[DFT (PBEsol)] Ni [Fm-3m, cubic]: atomization energy per atom = 5.46 eV atom⁻¹ [measured: cohesive energy 430.1 kJ/mol (enthalpy of atomisation)]
[rev-vdW-DF2] Ru [P63/mmc]: atomization energy per atom = 7.16 eV atom⁻¹ [measured: Ru (hcp, P63/mmc): cohesive energy 6.615 eV per atom (0 K)]